Calculated properties

formula  symmetry  theory  unit cell dimension a [angstrom]  lattice parameter c [angstrom]  experimental value
Ba3MgTa2O9  P-3m1  AM05  5.764  7.083  a = 5.773, c = 7.094 Å (hexagonal perovskite, B-site ordered, ceramic, powder XRD)
Cr5 Ge3  I4/mcm  r²SCAN  9.737  4.964  a = 9.41, c = 4.78 Å (tetragonal)